subsurface interstitial Cl under the Al-terminated θ-CuAl2(001) surface, 1.4 Cl atoms/nm², most stable site 2.15 to 5 Å deep
functional: rev-vdW-DF2
remark: metastable, as a structure with a displaced host atom lies lower
vibrational frequency of Cl in the fixed host (lowest of three modes): 158 cm⁻¹
vibrational frequency of Cl in the fixed host (middle of three modes): 170 cm⁻¹
vibrational frequency of Cl in the fixed host (highest of three modes): 254 cm⁻¹

isolated Ta adatom on Mg(0001)
functional: transition-state theory on RPBE with r2SCAN+rVV10's prefactor
remark: the same calculation in r2SCAN+rVV10 missed its lab check on barriers; only a scale, as the barrier is under 3 kT
rate per path of hopping in the easiest direction (25 °C): 1.8e+11 s⁻¹
rate per path of hopping in the easiest direction (100 °C): 2.7e+11 s⁻¹
rate per path of hopping in the easiest direction (250 °C): 4.2e+11 s⁻¹
rate per path of hopping in the easiest direction (400 °C): 5.4e+11 s⁻¹

gas-phase ligand exchange between SnCl2 and AlI3 to form SnClI and AlClI2
functional: ωB97X-D3(BJ)
Sn-I distance (new bond in the first product): 2.67 Å
Sn-I Mayer bond order (new bond in the first product): 1.12
Hirshfeld charge on the Sn in the first product: 0.42 e

a-In-Zn-O (cation ratio In:Zn = 2:1), O atom (bonded to 3 In and 1 Zn at 1.98 to 2.22 Å), non-defective cell, melt-quench realization 8
functional: HSE06 on r2SCAN geometries
remark: such values missed their lab check; a learned potential made the glass
quadrupole coupling C_Q of ¹⁷O: -2.09 MHz

amorphous In-Ga-Zn oxide (In:Ga:Zn = 2:1:1), O atom (bonded to 1 In, 1 Ga and 1 Zn; to 2 In, 1 Ga and 1 Zn without the defect; 3.42 Å from the defect) at an O vacancy with one H 3.7 Å away (charge -1; as H on metal; the missing O was bonded to 1 In, 1 Ga and 1 Zn; the metals nearest to the vacant site are In at 2.2 Å, In at 2.6 Å, Ga at 3.3 Å, Zn at 3.6 Å and Ga at 3.8 Å)
functional: HSE06 on r2SCAN geometries
remark: such values missed their lab check; a learned potential made the glass; it may ionize in a larger cell; metals trap two of the electrons, and in HSE06 such forms are almost never as stable as charge +1; includes a lasting rearrangement of the glass
quadrupole coupling C_Q of ¹⁷O: 3.49 MHz

short-circuited RuO2(100)/Hf0.5Zr0.5O2(001)/RuO2(100) capacitor with a polar Pca2_1 film and O-terminated electrodes, 8 cation planes thick, ordered alloy, rutile RuO2 strained to fit the film, abrupt single-domain model, polarization counted from cubic fluorite, with 1 O removed for each outermost cation at its top interface, at the bottom electrode
functional: PBEsol with a finer k-mesh on r2SCAN+rVV10 geometries
remark: the same calculation in r2SCAN+rVV10 missed its lab check; an electrode reconstructed; sensitive to spin; includes any change in the interface's bonding
change in the electron barrier on polarization switching (pointing away from the electrode minus toward it): 1.56 eV

Au monomer on bare GaAs(110)
functional: rev-vdW-DF2
remark: the same calculation in r2SCAN+rVV10 missed its lab check on barriers
hopping diffusion barrier in the easiest direction: 0.076 eV
hopping diffusion barrier in the second easiest direction: 0.924 eV

the reactant complex of the gas-phase ligand exchange Rh(EtCp)(CO)2 + AlCl3 → RhCl(CO)2 + Al(EtCp)Cl2, singlet
functional: r2SCAN-D4//ωB97X-D3(BJ)
remark: not checked against measurements
enthalpy at 298 K relative to the separated reactants: -108.5 kJ/mol

single interstitial Ru atom in a-La2O3, average of the lowest-energy sites of the cells
functional: HSE06 on r2SCAN geometries
remark: not checked against measurements; a learned potential made the glass; charge or spin leaves the guest in some cells
transition level above valence band (+1/0): 3.48 eV

amorphous InGaZnO4 surface carrying 6.9 × 10¹⁴ OH/cm², band of the bend of OH bonded to Ga and In (the higher in wavenumber of 2 such; one mode per cell) at the reacting site before the step O-H* + Si(OEt)4 → O-Si(OEt)3* + EtOH, cell covering 1.2 square nanometres
functional: rev-vdW-DF2
remark: such values missed their lab check in r2SCAN+rVV10; one small patch, and a learned potential made the glass
harmonic wavenumber: 918 cm-1

GaN(10-10) + 4.1 H/nm² (adsorbed on the bare surface), simulation cell with a 0.99 nm² cross-section parallel to the surface
functional: r2SCAN+rVV10
mean Bader charge before the modification (surface N bonded to 1 H of the added atoms): -1.59 e
mean Bader charge after the modification (surface N bonded to 1 H of the added atoms): -1.49 e
mean length of the intact back bonds to Ga before the modification (surface N bonded to 1 H of the added atoms): 1.858 Å
mean length of the intact back bonds to Ga after the modification (surface N bonded to 1 H of the added atoms): 1.947 Å

gaseous Cr(C10H21O)3O (C10H21O has SMILES CC(C)(C)C(C)([O-])C(C)(C)C), from the crystal with space group C2/c, 4 formula units per primitive cell
functional: r2SCAN on an unrelaxed geometry taken from a crystal
energy of the S = 3/2 state relative to the S = 1/2 state: 195 kJ/mol
energy of the S = 5/2 state relative to the S = 1/2 state: 581 kJ/mol